1. otherwise clean GaP(110), reaction Ga(C2H5)2* → GaC2H5* + H* + C2H4(g) (β-hydride elimination; the group's β H atom goes to a surface Ga atom that is three or more bonds from its site) at two bonded surface atoms (Ga-H and P-Ga(C2H5)2), 1.25 nm² cell: r²SCAN+rVV10 TS bond length of the new H-Ga bond 1.96 Å, saddle-point distance R(C···H) of the bond broken in the reaction 1.66 Å, transition-state Ga-C bond length, shorter of the two bonds broken 2.10 Å, transition-state Ga-C bond length, longer of the two bonds broken 2.38 Å, lower bound on the magnitude of the TS imaginary frequency 687 cm⁻¹